We ran r2SCAN+rVV10 on a surface Ru atom (bonded to 9 Ru, and to Cl of the adsorbate; 1.2 Å below the adsorbate-free surface's top heavy atom) beside intact adsorbed SiCl4 on Ru(0001)-p(2×2)-O (θ = 1/4, hcp sites) (surface concentration Γ = 0.99 nm⁻²) (remark: at best metastable, as a reacted form is lower) and found that its length of the shortest ruthenium–ruthenium bond is 2.58 angstrom, its longest Ru–Ru bond length is 2.72 angstrom and its distance from surface Ru to the bonded Cl atom of the adsorbate is 2.61 angstrom.